First-principles data

DFT (LDA) predicts that tetragonal FeCu4S4 [#121] (+1% uniaxial strain along [001]) has a density of states N(E) averaged over approximately EF ± 0.2 eV of 0.394 states/eV per atom, an electron spin polarization in an energy window around EF of 71.87 % and a largest local magnetic moment (spin contribution) of 2.868 Bohr magnetons.
r2SCAN+D3(BJ) gives LiBrF2 [P63/mmc] a formation energy per atom of -1.8 eV atom⁻¹.